Computed values

monoclinic Bi4O5I2 [P21] was studied in DFT (r2SCAN), where its occupation n_5p per I atom equals 5.5 and its centroid of the occupied I 5p PDOS (E_VBM = 0) equals -0.96 eV. Within DFT (r2SCAN), triclinic PtGe13Si17P [P1] is found to have an occupation n_5d per Pt atom of 8.9, a barycentre of the filled part of the Pt 5d band referenced to the Fermi energy of -4.14 eV, an occupation n_4s per Ge atom of 1.3, a barycentre of the filled part of the Ge 4s band referenced to the Fermi energy of -9.53 eV, an occupation n_4p per Ge atom of 2.7 and a barycentre of the filled part of the Ge 4p band referenced to the Fermi energy of -3.97 eV. Within r2SCAN+rVV10, monoclinic La6OsPt2Cl3 [C2/m] is found to have an occupation n_5d per Pt atom of 8.8, a barycentre of the filled part of the Pt 5d band referenced to the Fermi energy of -3.96 eV, an occupation n_3p per Cl atom of 5.4 and a barycentre of the filled part of the Cl 3p band referenced to the Fermi energy of -6.46 eV. Within r2SCAN+rVV10, tetragonal LaInAs [P4/nmm] is found to have an occupation n_4s per As atom of 1.5, a barycentre of the filled part of the As 4s band referenced to the Fermi energy of -10.89 eV, an occupation n_4p per As atom of 3.7 and a barycentre of the filled part of the As 4p band referenced to the Fermi energy of -2.78 eV. monoclinic La4N2Te3 [C2/c] was studied in r2SCAN+rVV10, where its occupation n_5s per Te atom equals 1.7, its centroid of the occupied Te 5s PDOS (E_VBM = 0) equals -10.03 eV, its occupation n_5p per Te atom equals 4.6 and its centroid of the occupied Te 5p PDOS (E_VBM = 0) equals -1.68 eV. Sc3PdS [Cmcm] was studied in DFT (r2SCAN), where its occupation n_3d per Sc atom equals 1.8, its barycentre of the filled part of the Sc 3d band referenced to the Fermi energy equals -1.89 eV, its occupation n_4d per Pd atom equals 9.2, its barycentre of the filled part of the Pd 4d band referenced to the Fermi energy equals -3.57 eV, its occupation n_3p per S atom equals 4.7 and its barycentre of the filled part of the S 3p band referenced to the Fermi energy equals -5.22 eV. Within DFT (r2SCAN), monoclinic Au2Zn8Ga [C2/m] is found to have an occupation n_5d per Au atom of 9.8, a barycentre of the filled part of the Au 5d band referenced to the Fermi energy of -5.37 eV, an occupation n_3d per Zn atom of 10, a barycentre of the filled part of the Zn 3d band referenced to the Fermi energy of -7.85 eV, an occupation n_4s per Ga atom of 1.7 and a barycentre of the filled part of the Ga 4s band referenced to the Fermi energy of -6.44 eV. Within DFT (r2SCAN), tetragonal LaAgZnAl2 [I-4m2] is found to have an occupation n_3d per Zn atom of 9.9, a barycentre of the filled part of the Zn 3d band referenced to the Fermi energy of -7.39 eV, an occupation n_3p per Al atom of 2.6 and a barycentre of the filled part of the Al 3p band referenced to the Fermi energy of -2.34 eV. tetragonal YNi4Sb2 [P42/mnm] was studied in DFT (r2SCAN), where its occupation n_5p per Sb atom equals 3.7 and its barycentre of the filled part of the Sb 5p band referenced to the Fermi energy equals -4.20 eV. Within r2SCAN+rVV10, monoclinic ordered SrSn0.5Ge0.5Te2 [P2/m] is found to have an occupation n_5s per Sn atom of 1.9, a centroid of the occupied Sn 5s PDOS (E_VBM = 0) of -5.39 eV, an occupation n_5p per Sn atom of 1.8, an occupation n_4s per Ge atom of 2.0, a centroid of the occupied Ge 4s PDOS (E_VBM = 0) of -7.00 eV and an occupation n_4p per Ge atom of 1.9. tetragonal TiPd4In3 [P4/mmm] was studied in DFT (r2SCAN), where its occupation n_3d per Ti atom equals 2.6, its barycentre of the filled part of the Ti 3d band referenced to the Fermi energy equals -2.11 eV, its occupation n_4d per Pd atom equals 9.3, its barycentre of the filled part of the Pd 4d band referenced to the Fermi energy equals -3.43 eV, its occupation n_5s per In atom equals 1.0 and its barycentre of the filled part of the In 5s band referenced to the Fermi energy equals -6.57 eV. tetragonal Rb2TiMoN4 [I-4] was studied in DFT (r2SCAN), where its occupation n_4p per Rb atom equals 6.0, its centroid of the occupied Rb 4p PDOS (E_VBM = 0) equals -11.01 eV, its occupation n_3d per Ti atom equals 2.3, its centroid of the occupied Ti 3d PDOS (E_VBM = 0) equals -2.62 eV, its occupation n_4d per Mo atom equals 3.8 and its centroid of the occupied Mo 4d PDOS (E_VBM = 0) equals -3.76 eV.